DFT results

r2SCAN gives Pd₂AgBi (No. 123) an imaginary dielectric function ε2 (interband only) at 0.5 eV of 68, an imaginary dielectric function ε2 (interband only) at 0.75 eV of 40, an imaginary dielectric function ε2 (interband only) at 1 eV of 40, an imaginary dielectric function ε2 (interband only) at 1.25 eV of 33, an imaginary dielectric function ε2 (interband only) at 1.5 eV of 24 and an imaginary dielectric function ε2 (interband only) at 2 eV of 23.
r²SCAN+rVV10 gives Mg₅Al₂Sb₆ (No. 55) a plasma frequency ωp of 0.94 eV, an rms Fermi velocity ⟨v_F²⟩^(1/2) of 3.35 ×10⁵ m/s, a product of resistivity and mean free path of 198 ×10⁻¹⁶ Ω m², a ħω_p,min of 0.74 eV, a largest principal plasma frequency of 1.19 eV and a ρ × λ (best axis) of 128 ×10⁻¹⁶ Ω m².
r2SCAN gives Ag5Zn2Ga4 (C2/m) an imaginary dielectric function ε2 (interband only) at 0.5 eV of 129, an imaginary dielectric function ε2 (interband only) at 0.75 eV of 80, an imaginary dielectric function ε2 (interband only) at 1 eV of 58, an imaginary dielectric function ε2 (interband only) at 1.25 eV of 41, an imaginary dielectric function ε2 (interband only) at 1.5 eV of 35 and an imaginary dielectric function ε2 (interband only) at 2 eV of 26.
r²SCAN+rVV10 predicts that PdP₂S₆ (No. 5) has a C46 of -0.7 GPa.
r²SCAN+rVV10 gives C₆H₁₂CuN₂O₈ (No. 43) a saturation magnetisation μ_0M_s of 0.047 T.
r2SCAN predicts that Cu₄Sn₂S₅ (No. 166) has an average net Bader charge per Cu atom of 0.59 e, an average net Bader charge per Sn atom of 1.08 e and an average net Bader charge per S atom of -0.91 e.
r²SCAN+U+rVV10 predicts that Rb2VCl4F2 (C2/m) has a number of electrons in occupied 2p states per F atom of 5.5 and a DOS-weighted average of E − E_VBM over occupied F 2p states of -4.22 eV.
r²SCAN shifted to the HSE06 gap+SOC predicts that Ca2NAt (R-3m) has a computed onset energy in excess of the band gap Eg of 1.07 eV, a threshold energy for direct absorption of 10 per micrometer of 3.31 eV, a direct absorption coefficient at 589 nm of 0.66 per μm and an ideal solar cell efficiency for a 0.5 μm thick absorber with direct absorption only of 14.6 %.